Simulation summary

- WZr3 (Immm): r2SCAN density of states within about 0.2 eV of the Fermi energy 0.969 states/eV per atom, Fermi-surface average of v_F 3.881 10⁵ m/s, Drude plasma energy ħω_p averaged over directions 4.706 eV, direction-averaged ρλ 10.71 10⁻¹⁶ Ω m²
- V4CN3 (Cmm2), using the Ta4CN3 cell parameters: rev-vdW-DF2 density of states within about 0.2 eV of the Fermi energy 0.794 states/eV per atom